- V2TiSi2C5 (P3m1): mBEEF volume per atom 11 Å^3/atom
- C4H12Pb (Pnma, #62): DFT (LDA) (remark: doubtful: the pseudopotential, basis or grid may have caused an error) effective mass of electrons 0.67 m0
- CsInBiH (P3m1, #156), (0001) biaxial strain, ε = +1%: DFT-PBEsol (remark: doubtful: the gap is so narrow that the bands may be crossed or inverted) calculated band-gap energy 0.1 eV
- Sc5InGaN7 (R3m, #160): hybrid DFT (HSE06) calculated band-gap energy 1.4 eV
- HfMgTi2Sb2 (I4mm, #107): SevenNet-0 (machine-learned potential) (remark: without LO-TO splitting) maximum zone-center phonon frequency (no LO-TO splitting) 214 cm-1
- TiCuAl2 (P4/mmm): MACE-MPA-0 (machine-learned potential) (remark: doubtful: it relaxed to a cell whose proportions differ from the given one's by over 8%; without LO-TO splitting) maximum zone-center phonon frequency (no LO-TO splitting) 267 cm-1
- Ti4CoAg3 (P4/mmm, #123): PET-OMat-S (machine-learned potential) lowest optical phonon frequency at Γ (imaginary shown as negative) 49.72 cm-1
- NaGeP (P6_3mc, #186): DFT (r2SCAN) calculated band-gap energy 0.8 eV
- CuMn2NbO6 (R3, #146): HSE12 magnetic moment per atom 0.2 μB/atom
- FeCo4Pd (P3m1): DFT-PBEsol cell length a 2.536 Å, lattice constant c 12.23 Å, crystal density 9.702 g cm⁻³, mean nearest-neighbor separation 2.448 Å
- Zr4ZnCdC (P-1, #2): DFT-PBEsol calculated band-gap energy 0.0 eV
- Ru3CoAgAl4 (Fmm2, #42): hybrid DFT (HSE06) (remark: doubtful: the average over energy may be far from the value at the Fermi level itself, and can even change the other way) N(E) within ~0.2 eV of EF 0.269 states/eV per atom
- HfAuCuIn (F-43m, #216), in the unit cell of HfPdCuIn: MS2 N(E) within ~0.2 eV of EF 0.323 states/eV per atom
- Ti2TaV3C4 (P-3m1, #164), pressurized to 12 GPa: DFT (r2SCAN) cell length a 2.989 Å, lattice constant c 14.22 Å, crystal density 7.207 g cm⁻³, mean nearest-neighbor separation 2.037 Å, minimum first-shell coordination distance d_min of Ta 2.200 Å, longest Ta–neighbour distance in the first coordination sphere 2.200 Å
- Na2TiN2 (P-3m1, #164): WC (remark: doubtful: it includes the strain energy of another functional's geometry) ΔHf -0.7 eV/atom
- ordered Mg0.5Zn0.5S (R3m, #160): DD-RSH-CAM calculated band-gap energy 4.7 eV